First-principles data

| Crystal | Space group | Method | Formation energy per atom [eV atom⁻¹] |
|---|---|---|---|
| CsCu2BrCl2 | #11 | r²SCAN+rVV10 | -1.13 |
| Li3Rh2NpSe6 | #12 | r2SCAN | -1.12 |
| Pb(XeF2)3(AsF6)2 | C2/m | r²SCAN+rVV10 | -1.79 |
| La6Pd2Ga | #71 | r2SCAN | -0.51 |
| Tl3MnSb2Te6 | #12 | r²SCAN+rVV10 | -0.30 |
| LaPt3Cu2 | P6/mmm | r2SCAN | -0.75 |
| ScPtCu | #63 | r2SCAN | -0.76 |
| GdPaRh2 | #11 | r2SCAN | -0.88 |
| Na2Ca4ZrNbSi4O17F | #4 | r2SCAN | -3.23 |
| Ca2AgAu2 | #127 | r2SCAN | -0.67 |
| FeNb4S8 | #12 | r²SCAN+rVV10 | -1.21 |
| Ba3Au2Bi2 | #12 | r²SCAN+rVV10 | -0.92 |
| Li2ZnSiSe4 | #82 | r2SCAN | -0.99 |
| HfTiCl6 | #163 | r²SCAN+U+rVV10 | -2.02 |
| Sr2Ag7Sn | #115 | r2SCAN | -0.18 |
| KPaTeO6 | #163 | r2SCAN | -2.27 |
| Cs2SiTe2Se | #12 | r²SCAN+rVV10 | -0.96 |
| Cu3In2GaSe6 | #5 | r2SCAN | -0.56 |
| Rb2Tl2RhO6 | C2/m | r2SCAN | -1.09 |
| Li3Np2TiS6 | #12 | r2SCAN | -1.78 |
| V4InC2As | #187 | r2SCAN | -0.53 |
| Li2YbNb2O7 | #44 | r2SCAN | -2.89 |
| YSeS | #14 | r2SCAN | -1.90 |
| ZrVB3 | Cmcm | r2SCAN | -0.89 |